Zn2Si in Fm-3m | WC | DOS near E_F (about ±0.2 eV): 0.223 states/eV per atom | mean Fermi speed: 10.11 10⁵ m/s
Ca2BiSb2 in Immm, -2.4% biaxial strain in the (100) plane | rev-vdW-DF2 | DOS near E_F (about ±0.2 eV): 0.422 states/eV per atom | E_strained − E_unstrained: 6.846 meV/atom | direction-averaged in-plane stress σ_ip (positive for tension): -1.479 GPa
MgPb5 in P-62m, #189 | PBEsol+SOC | DOS near E_F (about ±0.2 eV): 0.533 states/eV per atom
Ti2Se in P63/mmc, on the lattice of Ti2Te | DFT (PBEsol) | DOS near E_F (about ±0.2 eV): 0.756 states/eV per atom
CoMgSb in F-43m, #216 | PBEsol+SOC | DOS near E_F (about ±0.2 eV): 0.914 states/eV per atom
SrMgZn2 in R-3m, #166, on the lattice of SrMgCu2 | DFT (PBEsol) | DOS near E_F (about ±0.2 eV): 0.605 states/eV per atom | mean Fermi speed: 5.271 10⁵ m/s | Drude ħω_p (rms average over x, y and z): 5.393 eV | in-plane Drude plasma frequency: 5.895 eV | intraband plasma frequency ω_p (E ∥ c): 4.212 eV | orientation-averaged ρλ product: 11.77 10⁻¹⁶ Ω m²
VCrIr3Mn3 in P-6m2, #187, +2% uniaxial strain along [11-20] | r2SCAN meta-GGA | DOS near E_F (about ±0.2 eV): 1.294 states/eV per atom | E_strained − E_unstrained: 5.497 meV/atom | axial stress under uniaxial loading (tensile positive): 6.552 GPa
Y3ScC2Te2 in P3m1, #156 | r2SCAN meta-GGA | DOS near E_F (about ±0.2 eV): 0.123 states/eV per atom
C54 TiGe2, -1.5% uniaxial strain along [001] | TASK | DOS near E_F (about ±0.2 eV): 0.294 states/eV per atom
Ti7Ir in Pm-3 | LAK | DOS near E_F (about ±0.2 eV): 1.931 states/eV per atom
Ru3Ir2Ag in P3m1, #156 | HSE06 hybrid DFT | DOS near E_F (about ±0.2 eV): 0.758 states/eV per atom
TiNb2RuN4 in Pmm2, #25 | r2SCAN+SOC | DOS near E_F (about ±0.2 eV): 0.339 states/eV per atom
ZnLa3O in Pm-3m | r2SCAN meta-GGA (remark: doubtful) | DOS near E_F (about ±0.2 eV): 0.610 states/eV per atom
CoPdCu2N in P4/mmm, #123, -4.5% biaxial strain in the (001) plane, other dimensions held | r2SCAN meta-GGA (remark: doubtful) | DOS near E_F (about ±0.2 eV): 0.328 states/eV per atom
Ti3Cu2 in I4/mmm, #139, at 4 GPa | HSE06 hybrid DFT | DOS near E_F (about ±0.2 eV): 0.725 states/eV per atom
La2AuSi in Pmmm | HSE06 hybrid DFT | DOS near E_F (about ±0.2 eV): 0.457 states/eV per atom | mean Fermi speed: 5.064 10⁵ m/s | G_VRH: 18.64 GPa | Young's modulus (Voigt–Reuss–Hill average): 51.06 GPa | polycrystalline Poisson's ratio ν (Hill average): 0.370 | polycrystalline longitudinal sound velocity: 3.362 km/s